Simulation summary

trigonal Cs₂LiRhCl₆ in P3̄m1, No. 164 by r2SCAN+rVV10 => absolute value of the nuclear quadrupole coupling constant of chlorine 36.6 MHz, highest pure quadrupole resonance frequency of chlorine 18.3 MHz
cubic Ag₃In₈Ga in Pm3̄m, No. 221 by r²SCAN => σ_abs/V for a small spherical nanoparticle in water at λ = 400–700 nm 8.0 μm²/μm³, σ_abs/V for a small spherical nanoparticle in water at λ = 700–1350 nm 2.0 μm²/μm³
orthorhombic Sc₃AlSi₂ in Immm, No. 71 by r²SCAN => maximum ρλ over the transport axes 38.8 ×10⁻¹⁶ Ω m²
tetragonal Mg₅CuAg₄ in P4/mmm, No. 123 by r²SCAN => σ_abs/V for a small spherical nanoparticle in water at λ = 400–700 nm 11 μm²/μm³, σ_abs/V for a small spherical nanoparticle in water at λ = 700–1350 nm 3.1 μm²/μm³
Ba2Ru7O18 in P-1 by r²SCAN => incompressibility 134 GPa
triclinic SrAlSi₅O₂N₇ in P1, No. 1 by r2SCAN shifted to the HSE06 gap => n_∞ 1.87, high-frequency dielectric constant 3.49, n(589 nm) 1.90, Δn (long-wavelength limit) 0.031, birefringence at 589 nm 0.032, reciprocal dispersive power 45
triclinic C₆H₁₆CoN₁₀O₈ in P1̄, No. 2 by r2SCAN+rVV10 => θ_CW -0.45 K
trigonal Mg₂ScS₃ in P3̄m1, No. 164 by r²SCAN => distance between the nearest magnesium and sulfur atoms 2.59 Å, distance between the nearest scandium and sulfur atoms 2.63 Å
rhombohedral CsMgAsO₄ in R3̄, No. 148 by r2SCAN with spin–orbit coupling => electronic band gap at the r2SCAN+SOC level 4.53 eV
orthorhombic I₃Cl in Cmc2₁, No. 36 by r2SCAN+rVV10 => electron mass parallel to the c-axis 1.6 m₀, electron effective mass along b 3.8 m₀, electron effective mass m_e* along the a direction 8.3 m₀
NiWO4 in P21/c by r2SCAN+U => hole effective mass at 6° from the c* axis 1.1 m₀, b-axis hole mass m_h,b 2.8 m₀, hole effective mass at 6° from the a axis 3.5 m₀
rhombohedral ordered GeTe₀.₅Se₀.₅ in R3̄m, No. 166 by r2SCAN shifted to the HSE06 gap => n_∞ 7.15, high-frequency dielectric constant 51.2, n(589 nm) 4.24, Δn (long-wavelength limit) 0.113, birefringence at 589 nm 0.040, direct absorption onset at α = 1 μm⁻¹ 0.55 eV
hexagonal RhZn₃ in P6₃/mmc, No. 194 by r²SCAN => CIE L* 80, CIELAB red-green coordinate a* -3, color parameter b* 9, chroma C* 10
monoclinic AuZn₁₃ in C2/m, No. 12 by r²SCAN => σ_abs/V for a small spherical nanoparticle in water at λ = 400–700 nm 5.7 μm²/μm³, σ_abs/V for a small spherical nanoparticle in water at λ = 700–1350 nm 2.1 μm²/μm³
orthorhombic PbMnPa₂O₈ in Cmmm, No. 65 by HSE => computed band-gap energy 0.60 eV
tetragonal Rb₃Cu₂Br₂Cl₅ in I4/mmm, No. 139 by r2SCAN+U+rVV10 => volume 26.0 Å³ per atom
Nb2CrMn in P4/mmm by r²SCAN => bare Drude plasma energy 5.92 eV, lowest plasmon frequency 11.18 eV, solar absorptance α_s (opaque) 39 %, light transmittance τ_v of a 10 nm layer 11 %, spectral width of the hyperbolic regime 0.00 eV, absorptive part ε_2 of the interband dielectric function averaged from 800 to 2500 nm 28
orthorhombic YScPtGa in Amm2, No. 38 by r²SCAN => Re ε_r at 633 nm wavelength -5.3, imaginary dielectric function ε_2(633 nm) 18
trigonal Ba₂Zn₂O₂TeSe in P3m1, No. 156 by r²SCAN => m_e* 0.26 m₀
Hf2ZrC3 in Pnma by r²SCAN => distance between the nearest hafnium and carbon atoms 2.32 Å, distance between the nearest zirconium and carbon atoms 2.33 Å
orthorhombic Sc₂PtAu in Pmc2₁, No. 26 by r²SCAN => ΔE_f -1.08 eV atom⁻¹
monoclinic Pb₂V₅O₁₂ in P2/c, No. 13 by r2SCAN+U => B/G 1.56, compressional wave velocity 4.46 km/s, transverse wave speed c_T 2.63 km/s, Debye velocity 2.91 km/s, Debye temp. 366 K, minimum lattice thermal conductivity 0.96 W/mK
Sr4Rh2Ag in Cm by r²SCAN => number of electrons in occupied 4d states per Rh atom 8.9, centre of gravity of the occupied Rh 4d states with respect to the Fermi energy -1.63 eV, number of electrons in occupied 4d states per Ag atom 9.9, centre of gravity of the occupied Ag 4d states with respect to the Fermi energy -5.00 eV
wolframite-type FeVO4 in P2/c by GW (G₀W₀@r2SCAN) => computed direct gap E_g^dir 2.24 eV, computed E_g^SOC 2.14 eV, quasiparticle weight at the valence band maximum 0.70, quasiparticle weight at the conduction band minimum 0.64; vs experiment: FeVO4 (P-1): optical gap = 2.1 eV; FeVO4 (phase I, P-1): band gap = 2.1 eV